Compound; Space group; Case; Theory; Remark; Calculated Eg [eV]
Cu2GeS2Se; Imm2; -; HISS; doubtful; 1.1
Rb2Se5; C2/m; (010) facet, 17.0 Å slab; DFT-HSE06; -; 1.6
MgIn2; C2/c; (001) facet, 20.6 Å slab; DFT-PBEsol; -; 0.0
KLi2AcBi2; P-3m1; -; r2SCAN+SOC; -; 0.4
CaMgGe; P4/nmm; (100) facet, 13.1 Å slab; r2SCAN+rVV10; -; 0.3
Ir4Ru5; I4/mmm; -; DFT-HSE06; -; 0.0
KNa2YCl6; R-3; -; DFT-HSE06; -; 6.8
KFeAlH6; C2; -; DFT-PBEsol; -; 1.4
ScAu2Zn; Fm-3m; (110) facet, 6.9 Å slab; DFT-HSE06; -; 0.0
MgGa2GeN4; I-42m; -; HSE12; -; 3.8
MgPtIn; -; (110)-cut slab, ca. 11 Å thick, outermost indium exchanged for cadmium; HISS+SOC; -; 0.0
Hf3ZrCo2; Pmc2_1; (110) facet, 7.6 Å slab; DFT-HSE06; -; 0.0